DFT results

Within MACE-MPA-0 (machine-learned potential), Sn2GeSe3 (#156) (-0.8% biaxial strain in the (11-20) plane) (remark: without LO-TO splitting) is found to have a highest phonon wavenumber at q = 0 (without LO–TO splitting) of 167 cm^-1.
Within vdW-DF2, Na2YAsO4 (#10) (remark: without LO-TO splitting) is found to have a highest phonon wavenumber at q = 0 (without LO–TO splitting) of 487 cm^-1.